Calculated properties

UInKCl6 (P-31c, no. 163) by HSE06 → maximum absolute site-projected moment within U spheres 1.88 Bohr magnetons
LaFe2Ga (Pmma) by r2SCAN → average volume of lanthanum atoms by Bader partitioning 23.1 Å3, average volume of iron atoms by Bader partitioning 14.5 Å3, average volume of gallium atoms by Bader partitioning 23.2 Å3
Cu8Au4In (Pmm2) by r2SCAN → L* 86, a* (CIELAB colour) 0.00, b* 6, chroma (C*ab) 6
Sn16Ir4Ba3 (I4/mmm, no. 139) by r2SCAN → D(EF) 0.51 per eV per atom
Ni2Ag2AsO6 (C2/m, no. 12) by HSE06 → computed E_gap 0.00 eV
Li2PtIn (F-43m) by r2SCAN → L* 89, a* (CIELAB colour) -4, b* 20, chroma (C*ab) 21
Pt3Zr2Mg2 (R3m, no. 160) by r2SCAN → mean net atomic charge of Mg from Bader analysis 1.57 e, mean net atomic charge of Zr from Bader analysis 1.75 e, mean net atomic charge of Pt from Bader analysis -2.21 e
Ga2PtMgSr (Imm2, no. 44) by r2SCAN → real part of the dielectric function at 633 nm -7.6, ε2 at 633 nm 20
U2NiLiS5 (Cmc21, no. 36) by r2SCAN → partial DOS of Ni 3d states at EF per eV and Ni atom 0.66, partial DOS of U 6d states at EF per eV and U atom 0.072, partial DOS of U 5f states at EF per eV and U atom 1.12, partial DOS of S 3p states at EF per eV and S atom 0.090
orthorhombic NGO by r2SCAN → n(O 2p) per atom summed over filled states 4.9, mean energy of the filled oxygen 2p states measured from the valence band edge -1.71 eV
Au2Pt15La2 (R-3m, no. 166) by r2SCAN → average volume of lanthanum atoms by Bader partitioning 19.6 Å3, average volume of platinum atoms by Bader partitioning 17.4 Å3, average volume of gold atoms by Bader partitioning 18.0 Å3
Y4AuTe (Pnma) by r2SCAN → local magnetic moment on Au 0.04 Bohr magnetons
alluaudite-type AgNi3H2P3O12 by r2SCAN+U → spin splitting between the valence band edges 0.02 eV, opposite-spin conduction band edge above the CBM 0.35 eV
UY2Cs2Te6 (C2/m, no. 12) by r2SCAN+rVV10 → energy above the convex hull 25 meV/atom, cohesive energy of the solid 4.32 eV atom⁻¹, mass per unit volume 5.23 g/cc, SOC-corrected formation energy -1.475 eV atom⁻¹
Al2CoTa6 (P-62m, no. 189) by r2SCAN → distance between the nearest tantalum and cobalt atoms 2.46 Å, distance between the nearest tantalum and aluminum atoms 2.75 Å
ZrFeIrAl (F-43m) by r2SCAN → computed minimum vertical band gap in the presence of SOC 0.59 eV
Sc3Li3SiS8 (R-3m, no. 166) by r2SCAN → enthalpy of formation -1.71 eV atom⁻¹
ZrIr4Zn2Ge (P4/mmm) by r2SCAN → Fermi-level DOS including spin-orbit effects 0.23 per eV per atom
C15H8BrNS2 (P-1, no. 2) by r2SCAN+rVV10 → EFG tensor eigenvalue Vzz for N -7.77 ×10²¹ V/m², η of the EFG at N 0.01, magnitude of the N quadrupole coupling constant 3.84 MHz, highest NQR transition frequency for N 2.89 MHz, EFG tensor eigenvalue Vzz for Br 73.1 ×10²¹ V/m², η of the EFG at Br 0.08
RbNpVO6 (C2) by r2SCAN+U → mean net atomic charge of Rb from Bader analysis 0.91 e, mean net atomic charge of Np from Bader analysis 2.88 e, mean net atomic charge of V from Bader analysis 2.27 e, mean net atomic charge of O from Bader analysis -1.01 e
LaOsGe3 (I4mm) by r2SCAN → L* 78, a* (CIELAB colour) 1, b* 4, chroma (C*ab) 4
La6Ir2Te3Se (C2/m) by HSE06 → computed band gap in the presence of spin-orbit coupling 0.00 eV
Au5CdAl2 (Immm) by r2SCAN → D(EF) 0.30 per eV per atom
C12H12CdCl2N2O2 (P-1, no. 2) by r2SCAN+rVV10 shifted to the HSE06 gap → n(589 nm) at 33° from the a axis 1.68, 589 nm refractive index along an indicatrix axis inclined at 26° to b 1.90, principal index of refraction at λ = 589 nm with vibration direction 40° from c 2.14
GaNiCoZr (F-43m, no. 216) by r2SCAN → interband contribution to ε2 at 3 eV 15, interband contribution to ε2 at 5 eV 12
AlPt6Ta (P4/mmm, no. 123) by r2SCAN → absorption cross section per unit volume of a small sphere in water from 400 to 700 nm 7.2 μm²/μm³, absorption cross section per unit volume of a small sphere in water from 700 to 1350 nm 2.4 μm²/μm³
NaAlSe2O8 (C2/m, no. 12) by r2SCAN → average volume of sodium atoms by Bader partitioning 9.0 Å3, average volume of aluminum atoms by Bader partitioning 3.2 Å3, average volume of selenium atoms by Bader partitioning 8.1 Å3, average volume of oxygen atoms by Bader partitioning 15.3 Å3
Pd4Zr3P3 (Pnma, no. 62) by r2SCAN → R(450 nm) 50 %, R(550 nm) 51 %, R(633 nm) 51 %, R(650 nm) 51 %
PuNi2K2S4 (C2/m, no. 12) by r2SCAN → average volume of potassium atoms by Bader partitioning 21.1 Å3, average volume of nickel atoms by Bader partitioning 12.6 Å3, average volume of plutonium atoms by Bader partitioning 19.0 Å3, average volume of sulfur atoms by Bader partitioning 28.1 Å3
tin niobate (R3m, no. 160) by r2SCAN shifted to the HSE06 gap → refractive index perpendicular to the c axis at 589 nm 2.37, n (E ∥ c, λ = 589 nm) 2.44
CrCoTlF6 (Cm, no. 8) by r2SCAN+U shifted to the HSE06 gap → threshold energy for direct absorption of 1 per micrometer 4.64 eV, computed offset of the absorption onset above the band gap 0.82 eV, threshold energy for direct absorption of 10 per micrometer 6.58 eV, direct optical absorption coefficient α at λ = 589 nm 0.00 per μm, theoretical maximum power conversion efficiency of a 0.5 μm thick solar cell from direct absorption 0.0 %
IrY5Te4 (I4/mmm, no. 139) by r2SCAN+rVV10 → shear modulus G 36.4 GPa, Young's modulus 92.0 GPa, lateral contraction ratio ν 0.26, mass per unit volume 6.81 g/cc, bulk modulus −V(∂P/∂V) 65.0 GPa, elastic anisotropy index Aᵁ 1.0